First-principles data

We ran HISS on an O-vacancy–N complex near the interface of HfO2 on SiO2 on Si(001) (d = 0.1 Å from interface 1 (upper Si(001)/a-SiO2 interface) into amorphous SiO2) (remark: one site in one model; not checked against measurements) and found that its energy change on passivation, with atoms exchanged with N2 molecules and the Fermi level at the centre of the silicon band gap (negative if energy is released) is -0.43 eV and its reaction energy for passivation by NH3 with release of 3/2 H2 (EF at Si mid-gap, negative = exothermic) is 0.80 eV.
When O-deficient site (V_O) with added N close to the a-Al2O3/a-InGaZnO4 interface (z = 1.4 Å into amorphous Al2O3, with z = 0 at interface 2) is calculated with HISS (remark: one site in one model; a nearby site is lower; a lower state of another sort isn't counted; a lower structure may be missing; the passivant doesn't stay bonded at the defect; includes a wider rearrangement of the stack; an unsure charge correction; not checked against measurements), the passivation reaction energy referenced to N2 molecules, with the Fermi level at mid-gap of amorphous InGaZnO4 (negative = exothermic) is 1.59 eV and the DFT reaction energy of NH3 passivation with 3/2 H2 by-product, EF at mid-gap in amorphous InGaZnO4 (negative values exothermic) is 2.82 eV.
We ran HISS on an O vacancy with added N near the Al2O3/In0.5Ga0.5As(110) interface (0.3 Å inside the amorphous Al2O3 layer, measured from interface 1 with the upper (110) face of In0.5Ga0.5As) (remark: one site in one model; includes a wider rearrangement of the stack; not checked against measurements) and found that its reaction energy ΔE of passivation by atom exchange with N2 molecules, for a Fermi level in the middle of the In0.5Ga0.5As band gap (ΔE < 0 if exothermic) is -0.85 eV and its passivation ΔE (exothermic negative) for reaction with NH3 giving off 3/2 H2, Fermi level at gap center of In0.5Ga0.5As is 0.37 eV.
When V_O + N near the interface of amorphous Al2O3 on single-layer WSe2 (z = 1.7 Å into amorphous Al2O3, with z = 0 at interface 1) is calculated with HSE06+D3(BJ) (remark: one site in one model; not checked against measurements), the passivation reaction energy (negative if exothermic) exchanging atoms with N2 molecules at a Fermi level at mid-gap of monolayer WSe2 is -0.98 eV and the passivation reaction energy (negative if exothermic) from NH3, releasing 3/2 H2 (Fermi level at mid-gap of monolayer WSe2) is 0.13 eV.
When an O vacancy with added N near the interface of amorphous Al2O3 on bixbyite In2O3(001) (7.3 Å into the bixbyite In2O3 from interface 1) is calculated with DFT-HSE06 (remark: one site in one model; the defect moves or rebonds away from this site; an unsure charge correction; not checked against measurements), the reaction energy ΔE for passivation with a reservoir of N2 molecules and the Fermi level in the middle of the bixbyite In2O3 band gap (exothermic if ΔE < 0) is 2.99 eV.